ordered MgSe0.2Te0.8 in I-4m2, (001)-plane biaxial strain: -2% | DFT-HSE06 | calculated smallest direct gap 3.042 eV
Te2SeSO8 in Cm, (010)-plane biaxial strain: +3% | DFT-r2SCAN | ΔE vs. the undeformed cell 5.213 meV/atom | average of the two in-plane principal stresses (tension taken as positive) 1.656 GPa
GaAl2As3 in C2221 | DFT-PBEsol | hole effective mass mh* harmonically averaged over directions 0.184 m₀ | Hill shear modulus 40.59 GPa | Young's modulus (Voigt–Reuss–Hill average) 102.3 GPa | νH 0.261 | HV (empirical estimate) 6.129 GPa
In4AlGaP2As4 in Cm | PET-MAD-S 1.6+D3(BJ) (machine-learned potential) | mean atomic volume 25.3 Å³ per atom
ilmenite-type ZnGeO3 in R-3 | PET-OMAD-S (machine-learned potential) | elastic stiffness coefficient c44 24.18 GPa | maximum zone-centre phonon frequency ω_max of the modelled cell 673.8 1/cm | νH 0.365 | polycrystalline longitudinal sound velocity 6.355 km/s | polycrystalline transverse sound velocity 2.927 km/s | Debye temperature ΘD from the average sound velocity 457.0 K
CsRbSe in P42/mmc | DFT-PBEsol | mean atomic volume 45.1 Å³ per atom
TlMnF6 in R-3, in the TlCoF6 lattice | PBEsol+U (remark: doubtful: the result may owe much to the strain of another method's geometry) | net magnetic moment μ 0.31 μB/atom
BaAu2SiS3Se in P1 | r²SCAN+D3(BJ)-ATM | average ε∞ 5.864 | long-wavelength index of refraction (isotropic average) 2.422
LaH2Br in R-3m | PET-MAD-S 1.6+D3(BJ) (machine-learned potential) | bulk modulus B0 34 GPa
LuPtGe3 in I4mm | MS2 | DOS within ~0.2 eV of EF 0.303 states/eV per atom
PdNiGe in P4/nmm | DFT-r2SCAN | DOS within ~0.2 eV of EF 0.162 states/eV per atom | orientationally averaged unscreened plasma frequency 3.401 eV | ab-plane unscreened plasma frequency 3.463 eV | Drude plasma frequency for light polarized along c 3.272 eV | orientationally averaged ρλ figure of merit 27.55 10⁻¹⁶ Ω m² | ρλ perpendicular to the c-axis 25.88 10⁻¹⁶ Ω m²
rock-salt PbSe in Fm-3m, +1.2% biaxial strain in the (110) plane | DFT-HSE06 | calculated electronic band gap 0.74 eV [measured: unstrained PbSe (Fm-3m): band gap 0.28 eV (300 K)]
Na3LiCu4S4 in C2/m | DFT-PBEsol | ΔEf -0.68 eV atom⁻¹
CsNaMg2As2 in P4mm | DFT-HSE06 | calculated electronic band gap 1.41 eV
Rb2V2Br5Cl in Amm2 | DFT-PBEsol (remark: not the ground state) | lowest zone-center optical phonon frequency (negative if imaginary) 18.17 1/cm
BaSrGe4P4 in P2/m | LDA (VWN) (remark: doubtful: it includes the strain energy of another functional's geometry) | E_mix (ref. SrGe2P2 and BaGe2P2, both R-3m) 2.918 meV/atom